DFT results

non-crystalline Si0.51Sr0.3Al0.19O1.19N0.28 | r2SCAN+rVV10 (remark: a learned potential made the glass) | density 3.31 g/cm³
amorphous Si88Al7Ca5 oxynitride with 51% N | r2SCAN+rVV10 (remark: a learned potential made the glass) | density 2.822 g/cm³ | Young's modulus 160.623 GPa | mean coordination of the cations 4.105 | mean bond length 1.766 Å | formation energy -1.951 eV/atom
non-crystalline As50Te30Sb20 | r2SCAN+rVV10 (remark: a learned potential made the glass; its conductivities tend to be high) | Cahill-Pohl minimum thermal conductivity at 300 K 0.30 W/(m K) | Cahill-Pohl minimum thermal conductivity at high temperature 0.30 W/(m K) | longitudinal speed of sound 2.52 km/s | transverse speed of sound 1.38 km/s
non-crystalline Se70As30 | r2SCAN+rVV10 (remark: a learned potential made the glass) | harmonic heat capacity (100 K) 0.227 J/(g K) | harmonic heat capacity (150 K) 0.268 J/(g K) | harmonic heat capacity (200 K) 0.289 J/(g K) | harmonic heat capacity (250 K) 0.299 J/(g K) | harmonic heat capacity (300 K) 0.305 J/(g K) | harmonic heat capacity (400 K) 0.312 J/(g K)